Simulation summary

an O vacancy with added H and OH near the interface of SiO2 on Si0.5Ge0.5(001) strained to Si, 0.3 Å into the Si0.5Ge0.5 from interface 1
functional: r²SCAN
remark: one site in one model; shallow levels aren't counted; a lower structure may be missing
stable charge across the gap of Si0.5Ge0.5: 0.00 e

zinc-blende-phase Al0.67Sc0.33N alloyed with As on 4.17% of the anion sublattice, cell and ions relaxed to zero stress, single Al32Sc16N46As2 SQS cell
functional: GGA-PBEsol
remark: not checked against measurements
energy relative to the wurtzite phase: 99.1 meV per formula unit

rutile SnO2 (space group P42/mnm), Ir on Sn's site, in its lowest form at each charge
functional: HSE
remark: the supercell may bias an open shell's anisotropy; not checked against measurements
transition level above the valence band top at a hydrostatic volume change of -1.5% (+1/0): 1.758 eV
transition level above the valence band top at a hydrostatic volume change of +1.5% (+1/0): 1.716 eV
transition level above the valence band top at -2% biaxial strain in the (001) plane (+1/0): 1.794 eV
transition level above the valence band top at +2% biaxial strain in the (001) plane (+1/0): 1.713 eV
transition level above the valence band top at -1% strain under uniaxial stress along [100] (+1/0): 1.742 eV
transition level above the valence band top at +1% strain under uniaxial stress along [100] (+1/0): 1.733 eV

the reaction Ir(MeCp)(cod)* + O* → Ir(cyclo[CH2CH2CHCHCH2CHCHCH])(MeCp)* + OH* on Ir(100), cod: 1,5-cyclooctadiene
functional: r2SCAN+rVV10//rev-vdW-DF2
remark: the same calculation in rev-vdW-DF2 missed its lab check
activation barrier from the separately adsorbed reactants: 1.04 eV

W on Ga's site with added H near the interface of amorphous HfO2 on amorphous InGaZnO4, 1.4 Å into the amorphous InGaZnO4 from interface 1
functional: r²SCAN
remark: one site in one model; not checked against measurements
binding energy (positive if bound) relative to a free H atom (charge +1 before and after): 3.00 eV

amorphous Ga-Zn oxide (Ga:Zn = 2:1), O atom (neighbours Ga at 1.90 Å (which has 4 O), Ga at 1.91 Å (4 O), Ga at 1.93 Å (4 O); 2.78 Å from the defect) at an O vacancy (charge 0; the missing O was bonded to 2 Ga and 1 Zn; nearest metals Ga at 1.7 Å, Zn at 1.7 Å, Ga at 2.4 Å, Ga at 3.2 Å and Ga at 3.5 Å)
functional: HSE06 ΔSCF on r2SCAN geometries
remark: not checked against measurements; a learned potential made the glass
core-level O 1s binding-energy shift (relative to its element's mean in the defect-free film): 0.90 eV

polar orthorhombic (Pca21) Hf0.5Zr0.5O2 with Gd on 12.5% of the cation sites and F on 6.25% of the anion sites, stress-free, one quasi-random Hf14Zr14Gd4O60F4 cell, single domain, axis 1 the long one and 3 along the polarization as counted from fluorite
functional: LDA
remark: not checked against measurements
piezoelectric constant d33: -3.2 pm/V
piezoelectric constant d31: -0.4 pm/V
piezoelectric constant d32: -2.1 pm/V
piezoelectric constant d15: -1.0 pm/V
piezoelectric constant d24: 8.4 pm/V
piezoelectric constant d33,f of a clamped film (along c): -4.09 pm/V

hydroxylated monoclinic HfO2(-111), with 2.3 terminal OH and 2.3 bridging OH per nm², C atom (bonded to O and Co; C-O 1.16 Å, C-Co 1.73 Å) of intact adsorbed Co(CO)3(NO), coverage 0.76 per nm²
functional: PBEsol ΔSCF on r2SCAN+rVV10 geometries
remark: not checked against measurements; a bond of the surface opens; less sure, as electrons probably drifted into a level that the hole pulls down
core-level C 1s binding-energy shift (relative to C bonded to O and Co in gaseous Co(CO)3(NO)): -1.91 eV

Ta4N3 (space group I4/mmm), C migration by the interstitial mechanism, on the way C takes a site of N and pushes that atom out, in the fastest direction, within the (001) plane, under 1 bar each of CH4 and H2, as if the solution stayed dilute and no compound formed
functional: r2SCAN+rVV10 + harmonic transition-state theory on rescaled r2SCAN geometries and vibrations
remark: not checked against measurements; a lower path may have been missed; beyond the dilute limit, so only a formal value
log10 of the permeability in atoms/(m s) (100 °C): -35.6
log10 of the permeability in atoms/(m s) (400 °C): -7.2
log10 of the permeability in atoms/(m s) (800 °C): 6.2

heavily tellurium-doped AlN (P63mc, 6.25% of the nitrogen replaced, 3.0×10²¹ dopant atoms/cm³), periodically doped with neutral impurities, r2SCAN cell parameters from before doping, excluding SOC
functional: LAK on r2SCAN geometries
remark: not checked against measurements; the structure may be peculiar to so small a cell
calculated mean energy of the third-lowest majority-spin impurity band in the gap (above the valence band edge): 2.23 eV
calculated bottom of the third-lowest majority-spin impurity band in the gap (above the valence band edge): 1.72 eV
calculated top of the third-lowest majority-spin impurity band in the gap (above the valence band edge): 2.47 eV
filling of the third-lowest majority-spin impurity band in the gap: 100 %
share on Te of the third-lowest majority-spin impurity band in the gap: 2.0 %
share on Te's neighbors of the third-lowest majority-spin impurity band in the gap: 37 %

vacant Si site near the interface of Al2O3 on 4H-SiC(0001), within the 4H-SiC layer, 4.0 Å from its C-polar (000-1) face adjoining Al2O3 at interface 2, site bonded to 4 C
functional: HISS
remark: one site in one model; the defect moves or rebonds away from this site; includes a wider rearrangement of the stack; involves a charge that breaks a bond of the interface's own; the same calculation in HSE06 missed its lab check
effective correlation energy U (charge +1): 0.29 eV

gallium phosphide, gallium-site technetium, energetically preferred configuration in each charge state
functional: r²SCAN
remark: not checked against measurements
relaxation volume (charge 0): -2.3 Å³
slope of the formation energy with tensile biaxial strain in the (001) plane (charge 0): 15 meV/%
slope of the formation energy with tensile strain under uniaxial stress along [110] (charge 0): 7 meV/%

initially clean Al(100) surface with F at a coverage of 12.6 × 10¹⁴ cm⁻², recoil ejection of Al from the surface, kick along the outward normal to the Al atom, which has 6 Al-F and 2 Al-Al bonds to the surface and lies 1.16 Å below the highest atom, 1.27 nm² cell at 0 K, one trajectory after a recoil of 13.11 eV
functional: r2SCAN molecular dynamics
magnetic moment within the Al's atomic spheres (at 5.74 fs): 0.00 μB
magnetic moment within the Al's atomic spheres (at 12.86 fs): 0.00 μB
magnetic moment within the Al's atomic spheres (at 20.32 fs): 0.24 μB
magnetic moment within the Al's atomic spheres (at 30.25 fs): 0.00 μB
magnetic moment within the Al's atomic spheres (at 40.91 fs): 0.00 μB
magnetic moment within the Al's atomic spheres (at 50.21 fs): 0.00 μB

wurtzite GaN with Be on 4.17% of the cation sites and Ge on 4.17% of the cation sites, stress-free, one quasi-random Ga44Be2Ge2N48 cell, lowest unconstrained path found for polarization reversal in 48 formula units
functional: LDA
remark: not checked against measurements
switching barrier: 118.3 meV per formula unit

OH-terminated m-ZrO2(-111) (4.5 bridging OH nm⁻²), adsorbed product of the step O-H* + (O)2Zr(NMe2)2* → (O)3Zr(NMe2)* + HNMe2 (earlier: Zr(NMe2)4 binds at O-H and loses NMe2 as HNMe2, then the grafted group loses NMe2 as HNMe2 to another O-H), adsorbate coverage of 0.75 per nm²
functional: r2SCAN on r2SCAN+rVV10 geometries
remark: the product may have lower forms
shift of the vacuum level by the adsorbate (relative to the adsorbate-free surface): 0.19 eV

NH2/NH-terminated β-Si3N4(0001) (6.0 NH2 nm⁻², 6.0 NH nm⁻²), band of the N-H stretch of hydrogen-bonded NH2 bonded to Si (the lower in wavenumber of 2 such; one mode per cell) at the reacting site after the step N-Hf(NH2)(NMe2)2* + NH3 → N-Hf(NH2)2(NMe2)* + HNMe2 (earlier: Hf(NMe2)4 binds at N-H and loses NMe2 as HNMe2, then NH3 replaces the grafted group's NMe2 with NH2, releasing HNMe2), cell covering 1.5 square nanometres
functional: r2SCAN+rVV10
remark: such values missed their lab check in r2SCAN+rVV10; the product may have lower forms
harmonic wavenumber: 3363 cm-1
harmonic wavenumber with D in place of H: 2441 cm-1

the aqueous cleavage of the Si-Si bond of SiH2-Si on an edge of a ten-atom cage cut from silicon and capped with H, as on a (100) face (a cluster model of silicon) by OH⁻ with N(CH3)4⁺, 3 further explicit waters, etchant at 1 mol/L, its parts already together, associative path
functional: ωB97M-V/SMD//B3LYP-D4
remark: this method missed its lab check; no saddle was found, so a constrained structure stands in for it
Gibbs energy of the second transition state relative to the separated reactants (Si-Si breaks, 25 °C): 23.2 kJ/mol

clean (111) surface of CuO, reaction CuCl2(TMEDA)* + 2 H* (on O) → Cu vacancy holding 2 H + CuCl2(TMEDA)(g) (TMEDA = tetramethylethylenediamine) at a top Cu atom (originally bonded to 3 O), simulation cell with a 1.39 nm² cross-section parallel to the surface
functional: HSE06-D3(BJ)//r2SCAN+rVV10
remark: not checked against measurements; a state may be metastable; another spin state is close in energy; r2SCAN+rVV10 distorts this crystal's cell
desorption energy of the etch product: 2.27 eV

ruthenium monosilicide (space group #221), ruthenium-site silver
functional: PBEsol on r2SCAN geometries
remark: not checked against measurements; may not be converged with the cell's size
solution energy (against bulk Ag and bulk Ru): 3.71 eV

ordered Hf0.5Zr0.5O2 (space group #7), oxygen-site nitrogen, at an O site coordinated by 2 Hf and 2 Zr (mean distance 2.19 Å), magnetic moment 0 μB in charge state +5 and 1 μB in charge state +4, metastable configuration in charge state +5
functional: HISS + one-dimensional multiphonon theory with HSE06 coupling
remark: it has rearranged away from the named sites; one charge is never the lowest (negative U); an unsure charge correction; a lower structure may be missing; the host also self-traps holes; the repulsion is overstated; such values missed their lab check badly, and real capture can be far faster
direct multiphonon capture cross-section at 300 K (hole capture at charge +4): 3.1e-22 cm²

non-crystalline In-Zn oxide of metal composition In:Zn = 1:3, O atom (bonded to 2 In and 2 Zn; 3.68 Å from the defect) at an O vacancy with one H 3.5 Å away (charge -1; as H on metal; the missing O was bonded to 1 In and 3 Zn; the metals nearest to the vacant site are Zn at 1.5 Å, Zn at 2.0 Å, Zn at 2.1 Å, In at 2.1 Å and In at 3.5 Å)
functional: r²SCAN
remark: such values missed their lab check; a learned potential made the glass; it may ionize in a larger cell; metals trap two of the electrons, and in HSE06 such forms are almost never as stable as charge +1; the sign means little, as η is near 1
quadrupole coupling C_Q of ¹⁷O: -1.94 MHz
field-gradient asymmetry η: 0.92

α-cristobalite SiO2(101) with 4.9 single silanols per nm², O atom (in C4H12NO3Si; bonded to 2 O; accepting an H bond from O) of the adsorbed product of the step O-SiH2(NHtBu)* + O3 → O-SiH(NHtBu)(OOOH)* (earlier: SiH2(NHtBu)2 binds at O-H and loses NHtBu as tBuNH2), coverage 0.61 per nm²
functional: PBEsol ΔSCF on r2SCAN+rVV10 geometries
remark: its lab check passed, but had no case like this; the product may have lower forms; less sure, as electrons probably drifted into a level that the hole pulls down
core-level O 1s binding energy (from the vacuum level of the adsorbate-free surface, calibrated to one measured line): 541.08 eV
core-level O 1s binding-energy shift (relative to the substrate's own line): 3.14 eV

a-InGaZnO4 obtained at a quenching rate of 3 K ps⁻¹, Ga atom (bonded to 5 O; 3.99 Å from the defect) at an O vacancy with one H 2.3 Å away (charge -1; as H on metal; the missing O was bonded to 2 In and 1 Ga; the metals nearest to the vacant site are Ga at 1.4 Å, In at 1.8 Å, In at 2.2 Å, Ga at 3.3 Å and Zn at 3.5 Å)
functional: r²SCAN
remark: not checked against measurements; a learned potential made the glass; metals trap two of the electrons, and in HSE06 such forms are almost never as stable as charge +1; without the cell's charged background, about 0.2 eV higher per unit of positive charge; with the core hole its sign may differ
initial-state Ga 1s binding-energy shift (relative to its element's mean in the defect-free film): -0.14 eV
initial-state Ga 1s binding-energy shift (relative to the same atom without the defect): -0.46 eV

clean platinum (111) surface, reaction CoCp(CO)2 → Co(C5H5)(CO)* + CO* (dissociative adsorption), cell cross-section 1.07 nm² parallel to the surface
functional: r2SCAN+rVV10
remark: not checked against measurements; a structure isn't fully relaxed; its electronic state is in doubt
reaction energy (from the separated reactants to the product): -3.44 eV